First-principles data

compound, system, method, remark, shortest distance from the molecule's N to the surface's Hf [Å], shortest distance from the molecule's Hf to the surface's O [Å], height of the precursor's Hf above the undisturbed layer's top heavy atom [Å], net Bader charge of the adsorbed molecule [e]
unpassivated a-HfO2 slab without adsorbates, "tetrakis(dimethylamido)hafnium adsorbed on a full inhibitor layer of butanethiol (bound by BuSH → C4H9S* + H*; 0.8 per nm²), surface cell area 1.19 nm²", r²SCAN+rVV10, one patch of a glass that a learned potential made, 2.28, 2.21, -0.4, 0.13